DFT results

Formula; Symmetry; Method; Result
Cu2AgZn2Ga2; C2/m; DFT-r2SCAN; "principal EFG component Vzz at the Cu site -2.43 ×10²¹ V/m²; (Vxx − Vyy)/Vzz at the Cu site 0.25; Cu NQCC (absolute value) 12.9 MHz; highest Cu NQR frequency 6.52 MHz; principal EFG component Vzz at the Ag site -4.63 ×10²¹ V/m²; (Vxx − Vyy)/Vzz at the Ag site 0.27"
Cs6AlSb3; P21/m; r²SCAN+rVV10; "⟨q_Bader⟩(Cs) 0.67 e; ⟨q_Bader⟩(Al) 1.44 e; ⟨q_Bader⟩(Sb) -1.82 e"
Mn4Nb2O9; Cc; DFT-HSE06; theoretical smallest direct band-gap energy Eg,dir 3.45 eV
CsScH2As2O8; P21/c; DFT-r2SCAN; "conduction-band effective mass at 4° from the a axis 0.48 m_0; me* along b 0.57 m_0; effective mass of electrons at an angle of 4° to the normal of the ab plane 0.69 m_0"